First-principles data

Calculations on SrCaCu2As2 in No. 164 with DFT (PBEsol) yield an incompressibility of 68 GPa.
Calculations on RbInBr6 in P1 with DFT (PBEsol) yield an incompressibility of 6 GPa.
With MACE-MPA-0 (machine-learned potential), we obtain for Hf4AuGeN2 in P-6m2 an incompressibility of 150 GPa.
With PET-OMAD-S (machine-learned potential), we obtain for Ca4GeSe5 in No. 79 an incompressibility of 48 GPa.
With MACE-MPA-0 (machine-learned potential), we obtain for FeRhCoSi in No. 216 (remark: doubtful: the cell is unstable against strain in DFT) an incompressibility of 230 GPa.
Calculations on strontium carbonate (SrCO3) in No. 160 with MACE-MPA-0 (machine-learned potential) yield an incompressibility of 52 GPa. Experimentally, SrCO3 (strontianite, Pnma) has a bulk modulus of 58 GPa (diamond-anvil direct volume measurement).
With MACE-MPA-0 (machine-learned potential), we obtain for GaCoF6 in R-3 an incompressibility of 43 GPa.
Calculations on CdCaTe2 in No. 123 with DFT-LDA yield an incompressibility of 51 GPa.